DFT results

At the r2SCAN level, tetragonal Sn2Ag2Sr (space group #129) shows a nearest neighbours (Ag–Sn) of 2.70 Å and a nearest neighbours (Sr–Sn) of 3.55 Å.

At the r2SCAN+U+rVV10 level, trigonal TlGeVI6 (space group #149) shows a nearest neighbours (V–I) of 2.82 Å, a nearest neighbours (Ge–I) of 2.89 Å and a nearest neighbours (Tl–I) of 3.38 Å.

At the r2SCAN+rVV10 level, monoclinic MnSrCsS4 (space group #11) shows a nearest neighbours (Mn–S) of 2.08 Å, a nearest neighbours (Sr–S) of 3.00 Å and a nearest neighbours (Cs–S) of 3.47 Å.

According to r2SCAN, hexagonal ZnPdY (space group #189) has a nearest neighbours (Pd–Zn) of 2.64 Å and a nearest neighbours (Y–Pd) of 2.93 Å.